Simulation summary

MoSeTe (P63mc) by optB88-vdW -> m_h* (harmonic average over directions) 1.066 m₀, polycrystalline shear modulus in the Voigt-Reuss-Hill approximation 26.42 GPa, polycrystalline Young's modulus (Hill) 65.72 GPa, second-order elastic constant C11 136.7 GPa, second-order elastic constant C12 37.62 GPa
HfSi3C4 (P3m1), at a pressure of 3 GPa by mBJ -> m_h* (harmonic average over directions) 0.499 m₀
ordered Cd0.25Zn0.75S0.25Se0.75 (R3m), uniaxially strained by +1% along [1-100] by LDA -> m_h* (harmonic average over directions) 0.243 m₀, total energy per atom referenced to zero strain 0.473 meV per atom, tension-positive uniaxial stress 0.760 GPa
Li7VO6 (R3) by PBEsol -> m_h* (harmonic average over directions) 1.074 m₀
MgZn4O5 (C2/m), -1.5% biaxial strain in the (001) plane by r2SCAN (remark: doubtful) -> m_h* (harmonic average over directions) 0.878 m₀
Sr2PbHf3O9 (P4/mmm), sheared by +1.2% between the [100] and [001] axes by PBE -> m_h* (harmonic average over directions) 1.652 m₀, total energy per atom referenced to zero strain 0.498 meV per atom, τ 0.938 GPa
Ga2AlAs3 (P63mc) by PBEsol+D3(BJ) -> m_h* (harmonic average over directions) 0.158 m₀
ordered In0.5Ga0.5N (P3m1), uniaxially strained by -0.75% along [1-100] by PBEsol (remark: doubtful: the gap is so narrow that the bands may be inverted) -> m_h* (harmonic average over directions) 0.143 m₀
SnGe2N4 (Imma), -0.75% biaxial strain in the (001) plane by PBE -> m_h* (harmonic average over directions) 0.726 m₀, total energy per atom referenced to zero strain 1.430 meV per atom, mean in-plane stress σ_∥ (positive = tensile) -2.537 GPa
ScAgCl4 (P2/m) by PBE+D3(BJ) (remark: doubtful) -> m_h* (harmonic average over directions) 2.084 m₀
alpha-WO3 (P4/ncc), +3.6% equibiaxial strain in (001), other strain components zero by WC (remark: doubtful) -> m_h* (harmonic average over directions) 1.546 m₀
YScGaN3 (Imm2), at a pressure of 15 GPa by PBEsol -> m_h* (harmonic average over directions) 0.466 m₀